- a-AlF₃, reaction Al* + 3 F* + 3 Sn(acac)2(g) → Al vacancy + Al(acac)3(g) + 3 SnF(acac)(g) at a top Al atom (originally bonded to 5 F), cell area 1.39 nm²: HSE06-D3(BJ)//r²SCAN+rVV10 (remark: r2SCAN+rVV10 missed its lab check on which materials etch; one site of one small amorphous model) overall reaction energy per atom removed 2.07 eV
- fluorinated α-Al₂O₃(0001) with 10.2 F/nm², reaction Al* + 3 F* + 3 Hacac(g) → Al vacancy + Al(acac)3(g) + 3 HF(g) at a top Al atom (originally bonded to 3 F and 3 O), rebuilt surface, 1.37 nm² simulation cell: r²SCAN+rVV10 (remark: this method missed its lab check on which materials etch; the starting site has a lower form; the surface has many rebuilt forms, and lower ones may exist) overall reaction energy per atom removed 3.51 eV
- fivefold site on the (011̄2) surface of GaF₃, reaction Ga* + 3 F* + CH3OH(g) → Ga vacancy + GaF2(OCH3)(g) + HF(g) at a top Ga atom (originally bonded to 5 F), cell area 2.01 nm²: RPBE//r²SCAN+rVV10 (remark: r2SCAN+rVV10 missed its lab check on which materials etch) overall reaction energy per atom removed 2.53 eV
- a-AlOF, reaction Al* + 3 F* + 3 SiBr4(g) → Al vacancy + AlBr3(g) + 3 SiFBr3(g) at a top Al atom (originally bonded to 4 F and 2 O), rebuilt surface, 1.39 nm² simulation cell: rev-vdW-DF2//r²SCAN+rVV10 (remark: r2SCAN+rVV10 missed its lab check on which materials etch; one site of one small amorphous model) overall reaction energy per atom removed 3.96 eV
- clean wurtzite ZnO(101̄0) surface, reaction Zn* + 2 HCl(g) + 2 pyridine(g) → Zn vacancy holding 2 H + ZnCl2(py)2(g) (py = pyridine) at a top Zn atom (originally bonded to 3 O), cell area 1.34 nm²: rev-vdW-DF2//r²SCAN+rVV10 (remark: not checked against measurements) overall reaction energy per atom removed -3.12 eV
- bulk solid NiCl₂ (space group R-3m), etch reaction NiCl2(s) + THF(g) → NiCl2(THF)(g): ωB97M-V//r²SCAN+rVV10 (remark: only r2SCAN+rVV10 has a lab check's verdict) overall reaction energy per atom removed 1.52 eV
- ZnF2(110), reaction Zn* + 2 F* + Si(CH3)3(OCH3)(g) → Zn vacancy + ZnF(OCH3)(g) + SiF(CH3)3(g) at a top Zn atom (originally bonded to 5 F), 1.65 nm² cell: HSE06-D3(BJ)//r²SCAN+rVV10 (remark: r2SCAN+rVV10 missed its lab check on which materials etch) overall reaction energy per atom removed 3.45 eV
- β-ZrF4(-111), reaction Zr* + 4 F* + 3 Al(CH3)3(g) → Zr vacancy + ZrF(CH3)3(g) + 3 AlF(CH3)2(g) at a top Zr atom (originally bonded to 6 F), 1.80 nm² cell: rev-vdW-DF2//r²SCAN+rVV10 (remark: r2SCAN+rVV10 missed its lab check on which materials etch) overall reaction energy per atom removed 3.01 eV
- BaF2(111), reaction Ba* + 2 F* + 2 Hacac(g) → Ba vacancy + Ba(acac)2(g) + 2 HF(g) at a top Ba atom (originally bonded to 7 F), 1.48 nm² cell: RPBE//r²SCAN+rVV10 (remark: r2SCAN+rVV10 missed its lab check on which materials etch) overall reaction energy per atom removed 4.09 eV
- bulk solid LaF₃ (space group P-3c1), etch reaction LaF3(s) + H2O(g) → LaF2(OH)(g) + HF(g): r²SCAN+rVV10 overall reaction energy per atom removed 5.28 eV
- bulk MgCl2 (space group R-3m), etch reaction MgCl2(s) + 2 CF3COOH(g) → Mg(CF3COO)2(g) + 2 HCl(g): RPBE//r²SCAN+rVV10 (remark: only r2SCAN+rVV10 has a lab check's verdict) overall reaction energy per atom removed 1.19 eV
- β-ZrF₄(100) slab, reaction Zr* + 4 F* + 4 HCOOH(g) → Zr vacancy + Zr(HCOO)4(g) + 4 HF(g) at a top Zr atom (originally bonded to 6 F), cell area 1.54 nm²: HSE06-D3(BJ)//r²SCAN+rVV10 (remark: r2SCAN+rVV10 missed its lab check on which materials etch) overall reaction energy per atom removed 3.99 eV
- bulk solid HfF₄ (space group C2/c), etch reaction HfF4(s) + HNMe2(g) → HfF3(NMe2)(g) + HF(g): rev-vdW-DF2//r²SCAN+rVV10 (remark: only r2SCAN+rVV10 has a lab check's verdict) overall reaction energy per atom removed 3.03 eV
- amorphous HfO₂ film surface carrying 6.7 fluorine atoms per nm², reaction Hf* + 4 F* + 2 SiH4(g) → Hf vacancy + HfH2F2(g) + 2 SiH3F(g) at a top Hf atom (originally bonded to 5 F and 1 O), cell area 1.19 nm²: r²SCAN+rVV10 (remark: this method missed its lab check on which materials etch; one patch of a glass that a learned potential made; the surface is metastable, as it has a lower form) overall reaction energy per atom removed 6.51 eV
- (110) NiF₂ surface, reaction Ni* + 2 F* + 2 Al(CH3)3(g) → Ni vacancy + Ni(CH3)2(g) + 2 AlF(CH3)2(g) at a top Ni atom (originally bonded to 5 F), cell area 1.20 nm²: ωB97M-V//r²SCAN+rVV10 (remark: r2SCAN+rVV10 missed its lab check on which materials etch; another spin state is close in energy) overall reaction energy per atom removed 4.11 eV
- bare anatase TiO2(101), reaction Ti* + 4 Hhfac(g) → Ti vacancy holding 4 H + Ti(hfac)4(g) at a top Ti atom (originally bonded to 5 O), 1.55 nm² cell: HSE06-D3(BJ)//r²SCAN+rVV10 (remark: r2SCAN+rVV10 missed its lab check on which materials etch) overall reaction energy per atom removed -0.72 eV
- F-terminated bixbyite In₂O₃(111) (3.4 F nm⁻²), reaction In* + 3 F* + H(Me2amd)(g) → In vacancy + InF2(Me2amd)(g) + HF(g) (Me2amd = N,N'-dimethylacetamidinate) at a top In atom (originally bonded to 3 O and 3 F), cell area 1.78 nm²: RPBE//r²SCAN+rVV10 (remark: r2SCAN+rVV10 missed its lab check on which materials etch) overall reaction energy per atom removed 3.37 eV
- fluorinated β-Ga2O3(010), with 11.6 F per nm², reaction Ga* + 3 F* + 2 HNMe2(g) → Ga vacancy + GaF(NMe2)2(g) + 2 HF(g) at a top Ga atom (originally bonded to 3 F and 2 O), 1.37 nm² cell: HSE06-D3(BJ)//r²SCAN+rVV10 (remark: r2SCAN+rVV10 missed its lab check on which materials etch; the surface is metastable, as it has a lower form) overall reaction energy per atom removed 5.03 eV